Computed values

r2SCAN+rVV10 run on halite-structured ZnO with a cation-site Na occupancy of 4.17% and compensating oxygen vacancies making up 2.08% of the O sublattice, stress-free, one quasi-random Zn46Na2O47 cell finished: mean Bader charge of Zn = 1.32 e, mean Bader charge of Na = 0.85 e, mean Bader charge of O = -1.33 e